formula, symmetry, case, functional, remark, result
(101) surface of α-cristobalite SiO2 with 4.9 fluorine atoms per square nanometer, -, "etch step (*O)3SiF + HF(g) + H2O(g) → (*O)2SiF2 + *OH + H2O(g) (HF breaking the Si-O back bond, with H2O as the proton's relay), supercell cross-section 1.63 nm²", HSE06-D3(BJ)//r2SCAN+rVV10, -, "calculated gap between the highest occupied and lowest unoccupied levels of the thin slab before reaction, including surface states 8.23 eV; highest occupied orbital energy of the initial slab on the absolute vacuum scale -10.3 eV; vacuum-referenced lowest unoccupied eigenvalue of the slab prior to the step -2.07 eV; calculated thin-slab band gap including surface states after the reaction step and removal of any gaseous product 8.18 eV; highest occupied energy level of the slab relative to vacuum after the reaction step and removal of any gaseous product -10.1 eV; vacuum-aligned lowest unoccupied level of the product slab, free of gaseous products -1.91 eV"
clean Mo(110), -, "surface Mo atom (bonded to H and 10 Mo, and to Si of the adsorbate; level with the adsorbate-free surface's top heavy atom; one of 2 alike) beside intact adsorbed SiH2Cl2, surface coverage 0.89 nm⁻²", RPBE ΔSCF on r2SCAN+rVV10 geometries, "its lab check passed, but had no case like this; at best metastable, as a reacted form is lower", "Mo 3d5/2 core-level binding energy (CLBE, Fermi-level reference, aligned to one measured peak) 227.65 eV; EB(Mo 3d5/2) − EB(substrate Mo 3d5/2) -0.25 eV"
the gas-phase dissociation SH(NMe2) → S(NMe2) + H, -, -, CCSD(T)//ωB97X-D3(BJ), not checked against measurements, dissociation energy at 0 K 2.95 eV
amorphous oxide with a metal composition of In:Ga:Zn = 5:1:6, -, "O atom (bonded to 1 In and 3 Zn; 3.62 Å from the defect) at an O vacancy holding two H (charge +2; as one H on metal and a hydroxyl; the missing O was bonded to 3 In; nearest metals In at 2.0 Å, In at 2.3 Å, In at 2.6 Å, In at 2.9 Å and In at 3.3 Å)", r²SCAN, "not checked against measurements; a learned potential made the glass; without the cell's charged background, about 0.2 eV higher per unit of positive charge; with the core hole its sign may differ", "O 1s binding energy shift in the initial-state approximation, relative to the O mean in the pristine film 0.55 eV; ΔEB(O 1s, initial state) with respect to the same site in the defect-free cell 0.06 eV"
wurtzite AlN, P63mc, "As on N's site, charge +2, spin 1, about Cs symmetry, nucleus: Al with 4 N at 1.85 to 2.15 Å, 1 As at 2.49 Å and 3 Al at 2.62 Å, 2.49 Å from the atom with the most spin", r2SCAN on HSE06 geometries, the isotropic part lacks core polarization, isotropic hyperfine parameter a for ²⁷Al -17.8 MHz; ²⁷Al dipolar hyperfine coupling b (A∥ = a_iso + 2b) 1.94 MHz
gas-phase reaction Ni(CO)3(SMe2) → Ni(CO)3 + Me2S, -, -, a collision-limit estimate on ωB97M(2)//PBE0-D3(BJ), not checked against measurements, upper bound on log10(k∞/s⁻¹) at 200 °C 4.4; upper bound on log10(k∞/s⁻¹) at 300 °C 6.8; upper bound on log10(k∞/s⁻¹) at 400 °C 8.5
elementary step CH3OH* + iPr-amd* → CH3O* + HiPr-amd* over Co(0001), -, "HiPr-amd: N,N'-diisopropylacetamidine, iPr-amd: N,N'-diisopropylacetamidinate", r2SCAN+rVV10//rev-vdW-DF2, the same calculation in rev-vdW-DF2 missed its lab check, activation energy Ea (reference: reactants adsorbed separately) 0.44 eV
aqueous [InCl5(H2O)]²⁻, -, "octahedral, singlet", B3LYP-D4/C-PCM with 12 explicit outer waters, -, ⟨d(In–Cl)⟩ 2.560 angstrom; average In–OH₂ bond length 2.318 angstrom; number of H-bonds donated to outer-shell waters 2; count of accepted hydrogen bonds from outer-sphere water 9
an adatom of O on free-standing monolayer ZrNCl (β), -, -, HSE, "the same atoms are lower as another defect; such sites, shapes and spins missed their lab check", "perpendicular height of the O atom above the sheet's outermost atomic plane for q = -1 0.35 angstrom; O Bader charge, charge state -1 -0.77 e; M_tot (spin only, q = -2) 0.0 μB; nearest-neighbour O–Zr distance in charge state -2 1.75 angstrom; perpendicular height of the O atom above the sheet's outermost atomic plane for q = -2 0.59 angstrom; O Bader charge, charge state -2 -1.05 e"
"F(ads) on NiAl(110), Al/Ni-terminated", -, -, detailed balance with unit sticking on rev-vdW-DF2, this method missed its lab check on binding energies, base-10 logarithm of the desorption rate constant in s⁻¹ at 200 °C -37.4; base-10 logarithm of the desorption rate constant in s⁻¹ at 300 °C -28.5; base-10 logarithm of the desorption rate constant in s⁻¹ at 400 °C -22.2
C54 TiSi2, "Fddd, No. 70", indium incorporated on the titanium sublattice (InTi), r²SCAN, not checked against measurements, "relaxation volume ΔV_rel 10.6 Å3; slope of the defect formation energy versus biaxial strain in the (001) plane (tensile positive) -130 meV/%; slope of defect formation energy vs. axial tensile strain, uniaxial stress in the [100] direction -24 meV/%"
"adsorbed CHF3 on the hydroxylated (-111) surface of monoclinic ZrO2, with 4.5 bridging OH groups per nm²", -, "undissociated, 0.75 molecules/nm²", rev-vdW-DF2//r2SCAN+rVV10, not checked against measurements, "adsorption energy, negative when adsorption is favourable -0.46 eV"
the reaction CH3NC(CH3)N* → CH3C(N)NCH2* + H* on Cu(111), -, -, r2SCAN+rVV10//rev-vdW-DF2, the same calculation in rev-vdW-DF2 missed its lab check, activation energy from the adsorbed reactant 1.20 eV
4H-SiC, -, "boron incorporated on the silicon sublattice (BSi), 4H polytype, charge 0, spin 1/2, on the hexagonal site of Si, about Cs symmetry, nucleus: C with 4 Si at 1.89 Å, 2.96 Å from the atom with the most spin, mean of 2 alike", r2SCAN on HSE06 geometries, in a test radical the isotropic part was over 25% off the all-electron value, ¹³C Fermi contact term a 15.6 MHz; ¹³C anisotropic hyperfine parameter b (A∥ = a + 2b) 5.75 MHz
gas-phase reaction GaH2(OH) → GaH + H2O, -, -, transition-state theory on ωB97M-V//PBE0-D3(BJ), not checked against measurements, log10[k∞(200 °C)/s⁻¹] -13.2; log10[k∞(300 °C)/s⁻¹] -8.5; log10[k∞(400 °C)/s⁻¹] -5.1
elementary step *SiF2I → *SiFI + *F on the Ni/Si-terminated (010) facet of NiSi in the cell setting with b < a < c, -, -, harmonic transition-state theory on rev-vdW-DF2, this method missed its lab check on barriers, log10 of the rate constant of the forward reaction in s⁻¹ at 200 °C 8.6; log10 of the rate constant of the forward reaction in s⁻¹ at 300 °C 9.3; log10 of the rate constant of the forward reaction in s⁻¹ at 400 °C 9.8; base-10 logarithm of the per-site reverse rate constant in s⁻¹ at 300 °C and unit coverages 3.8
coincidence interface of Ru(0001) with Ti(0001), -, "16:13 lattice match, 13.9° rotation, strains of 2.2% and 2.2% in Ti", r²SCAN, this method missed its lab check; an idealized interface, adhesion work 5.01 J m⁻²
gas-phase dissociative ionization e⁻ + GaMeCl2 → GaMeCl + Cl⁺ + 2 e⁻, -, -, CCSD(T)//ωB97X-D3(BJ), not checked against measurements, thermodynamic threshold energy at 0 K 17.31 eV
amorphous In-Ga-Zn oxide (In:Ga:Zn = 3:1:2), -, "Zn atom (bonded to 4 O; 3.78 Å from the defect) at an O vacancy holding one H (charge +1; as H on metal; the missing O was bonded to 3 In and 1 Zn; nearest metals Zn at 1.7 Å, In at 2.2 Å, In at 2.5 Å, In at 2.6 Å and In at 3.4 Å)", r²SCAN, such values missed their lab check; a learned potential made the glass; includes a lasting rearrangement of the glass, C_Q (e²qQ/h) of ⁶⁷Zn 29.9 MHz; asymmetry parameter of the nuclear quadrupole interaction 0.25
"loss of one I atom from adsorbed SiI3CH2CHCH2 to the surface, forming SiI2CH2CHCH2* and I*, on Si-terminated CoSi2(111)", -, -, optB88-vdW//rev-vdW-DF2, not checked against measurements, reaction energy with each species adsorbed separately -1.35 eV
amorphous In-Ga-Zn oxide (In:Ga:Zn = 10:1:1), -, "O atom (bonded to 4 In; 3.34 Å from the defect) at interstitial H (charge -1; as H on metal; nearest metals In at 1.8 Å, In at 2.1 Å, In at 2.8 Å, In at 2.8 Å and In at 2.8 Å)", r²SCAN, "not checked against measurements; a learned potential made the glass; usually not the lowest form at this charge; without the cell's charged background, about 0.2 eV higher per unit of positive charge; with the core hole its sign may differ", "O 1s binding energy shift in the initial-state approximation, relative to the O mean in the pristine film 0.16 eV; ΔEB(O 1s, initial state) with respect to the same site in the defect-free cell -0.11 eV"
monoclinic HfO2, "P2_1/c, No. 14", "manganese incorporated on the hafnium sublattice (MnHf), charge +1, spin 2, about C1 symmetry, nucleus: O with 1 Mn at 2.07 Å and 3 Hf at 2.20 to 2.54 Å, 2.07 Å from the atom with the most spin", r2SCAN on HSE06 geometries, the ground state is unsure, CQ(¹⁷O) -2.72 MHz; site spin magnetisation (Voronoi-cell integration) 0.100 electrons
isolated neutral Nb–Ag diatomic system, -, "lowest-energy electronic solution found, vs. two non-interacting atoms", scalar-relativistic LDA, not checked against measurements, interaction energy ΔE_int at 0.3 Å 11278.4 eV; interaction energy ΔE_int at 0.35 Å 7744.7 eV; interaction energy ΔE_int at 0.4 Å 5364.2 eV; interaction energy ΔE_int at 0.45 Å 3791.1 eV; interaction energy ΔE_int at 0.5 Å 2771.7 eV; interaction energy ΔE_int at 0.6 Å 1585.5 eV
perovskite cell of 8 SrTiO3 units with 1 of its strontium atoms replaced by calcium, -, unstressed P1 phase, HSE06 on r2SCAN+rVV10 geometries, not checked against measurements, calculated band-gap energy 3.5 eV